Simulation summary

r2SCAN predicts that Ti on Co's site in Co [Fm-3m] (108-site supercell) has a Bader charge on Ti of 1.32 e, a nearest Ti–Co separation of 2.54 angstrom, a Ti off-site displacement of 0.00 angstrom, a number of atoms in the first coordination shell around Ti of 12, a relaxation volume of 4.5 Å³ and a one-third of the trace of the elastic dipole tensor of 5.8 eV.
r²SCAN molecular dynamics gives the recoil ejection of Cl from the surface of initially bare monoclinic HfO2(-111), then modified (added HCl: 0.8 per nm²) (kick along the outward normal to the Cl atom, which has 3 Cl-Hf bonds to the surface and is outermost, 1.31 nm² cell at 0 K) (remark: not checked against measurements; it probably comes clear as an ion, and the cost of making it neutral is counted; from the kinematics of one elastic head-on hit from behind, so not a sputtering threshold) a minimum He ion energy needed to transfer the threshold recoil energy of 16.6 eV, a minimum Ne ion energy needed to transfer the threshold recoil energy of 6.55 eV, a minimum Ar ion energy needed to transfer the threshold recoil energy of 6.08 eV, a minimum Kr ion energy needed to transfer the threshold recoil energy of 7.25 eV, a minimum Xe ion energy needed to transfer the threshold recoil energy of 9.04 eV and a knock-on threshold (incident electron energy) of 89.9 keV.